Computed values

At the rev-vdW-DF2 level, Ru(C<sub>5</sub>H<sub>5</sub>)<sub>2</sub> in solid form (molecular crystal, space group Pnma, 4 formula units per primitive cell) shows a mean Ru-C bond length of 2.188 Å, a shortest intermolecular C-H contact of 2.82 Å, a shortest intermolecular H-H contact of 2.31 Å, a shortest intermolecular C-C contact of 3.52 Å and a shortest intermolecular Ru-C contact of 4.08 Å. At the rev-vdW-DF2 level, solid Ru(C16H36Si4)(CO)3 (C16H36Si4 has SMILES C[Si](C)(C)C1=C([Si](C)(C)C)C([Si](C)(C)C)=C1[Si](C)(C)C) (molecular crystal, space group P21/c, 4 formula units per primitive cell) shows a mean Ru-C bond length of 2.076 Å, a shortest intermolecular C-H contact of 2.82 Å, a shortest intermolecular O-H contact of 2.58 Å and a shortest intermolecular H-H contact of 2.32 Å. According to rev-vdW-DF2, solid Ru(C10H14)(C10H8) (C10H14 has SMILES CC1=CCC2C=CCC1C2, C10H8 has SMILES c1ccc2ccccc2c1) (molecular crystal, space group P21/c, 4 formula units per primitive cell) has a mean Ru-C bond length of 2.229 Å, a shortest intermolecular C-H contact of 2.50 Å, a shortest intermolecular H-H contact of 2.16 Å and a shortest intermolecular C-C contact of 3.38 Å. At the rev-vdW-DF2 level, solid Ru(C5H3BrI)(C5H5) (C5H3BrI has SMILES Brc1c[cH-]cc1I) (molecular crystal, space group P212121, 4 formula units per primitive cell, hypothetical packing copied from the Fe analogue) shows a mean Ru-C bond length of 2.181 Å, a shortest intermolecular I-Br contact of 3.52 Å, a shortest intermolecular C-H contact of 2.70 Å, a shortest intermolecular Br-C contact of 3.40 Å and a shortest intermolecular Ru-C contact of 4.38 Å. At the rev-vdW-DF2 level, solid Ru(C18H30)(cod) (C18H30 has SMILES CCc1c(CC)c(CC)c(CC)c(CC)c1CC) (molecular crystal, space group P-1, 2 formula units per primitive cell) shows a mean Ru-C bond length of 2.218 Å, a shortest intermolecular H-H contact of 2.07 Å, a shortest intermolecular C-H contact of 2.75 Å and a shortest intermolecular C-C contact of 3.54 Å. According to rev-vdW-DF2, solid Ru(C5Me5)(S2CNMe2)(CO) (molecular crystal, space group P-1, 4 formula units per primitive cell) has a mean Ru-C bond length of 2.171 Å, a mean Ru-S bond length of 2.409 Å, a shortest intermolecular C-H contact of 2.65 Å, a shortest intermolecular O-H contact of 2.41 Å, a shortest intermolecular S-H contact of 2.81 Å and a shortest intermolecular Ru-C contact of 4.27 Å. At the rev-vdW-DF2 level, solid Ru(C6H4N)(C5H5) (C6H4N has SMILES [N-]=C=C1C=CC=C1) (molecular crystal, space group P212121, 4 formula units per primitive cell, hypothetical packing copied from the Fe analogue) shows a mean Ru-C bond length of 2.185 Å, a shortest intermolecular N-H contact of 2.39 Å, a shortest intermolecular C-H contact of 2.69 Å, a shortest intermolecular N-C contact of 3.27 Å and a shortest intermolecular Ru-C contact of 4.34 Å. At the rev-vdW-DF2 level, solid Ru(C4H6)(CO)3 (C4H6 has SMILES C=CC=C) (molecular crystal, space group Pnma, 4 formula units per primitive cell, hypothetical packing copied from the Fe analogue) shows a mean Ru-C bond length of 2.088 Å, a shortest intermolecular O-H contact of 2.42 Å, a shortest intermolecular O-C contact of 3.18 Å, a shortest intermolecular C-H contact of 2.89 Å and a shortest intermolecular Ru-C contact of 4.35 Å.